Sc incorporated on the Hf sublattice (ScHf) in monoclinic hafnium(IV) oxide [P21/c] (net magnetization 1 μB (q = 0), 0 μB (q = -1)) was studied in DD-r2SCAN (remark: the same atoms are lower as another defect), where its (-1/0) level relative to the valence band maximum equals 1.07 eV and its (-1/0) level's depth below the conduction band minimum equals 5.51 eV. Within r2SCAN with HSE06 band edges, P incorporated on the Hf sublattice (PHf) in ordered Hf0.5Zr0.5O2 [Cmmm] (remark: the host's gap may be too narrow; this method missed its lab check) is found to have a (-1/+1) level relative to the valence band maximum of 3.39 eV and a (-1/+1) level's depth below the conduction band minimum of 1.91 eV. Interstitial Cl (Cl_{i}) in monoclinic zirconium(IV) oxide [P21/c] was studied in DD-RSH-CAM (remark: a lower state may be missing; this method missed its lab check), where its (+1/+3) level relative to the valence band maximum equals 1.95 eV and its (+1/+3) level's depth below the conduction band minimum equals 4.34 eV. Cd incorporated on the Si sublattice (CdSi) in 4H-carborundum (Si_h site, net magnetic moment 3 μB when the charge is +1 and 2 μB when it is 0) was studied in HISS (remark: this method missed its lab check), where its (0/+1) level relative to the valence band maximum equals 0.73 eV and its (0/+1) level's depth below the conduction band minimum equals 2.95 eV. Within HSE06, Fe incorporated on the Si sublattice (FeSi) in quartz (silicon(IV) oxide) [P3221] (net magnetization 5 μB (q = -1), 4 μB (q = -2)) is found to have a (-2/-1) level relative to the valence band maximum of 7.04 eV and a (-2/-1) level's depth below the conduction band minimum of 0.79 eV. Pt incorporated on the Si sublattice (PtSi) in beta-trisilicon tetranitride [P63/m] (net magnetization 0 μB (q = 0), 1 μB (q = -1)) was studied in HSE06, where its (-1/0) level relative to the valence band maximum equals 2.06 eV and its (-1/0) level's depth below the conduction band minimum equals 3.71 eV. substitutional defect Re_Mo in an unsupported 2H-MoS2 sheet one monolayer thick was studied in r2SCAN+rVV10+SOC (remark: depends on the cell's size; such values missed their lab check), where its (0/+1) level relative to the valence band maximum equals 1.20 eV, its (0/+1) level's depth below the conduction band minimum equals 0.53 eV and its ε(+1/0) − E_vac equals -4.93 eV.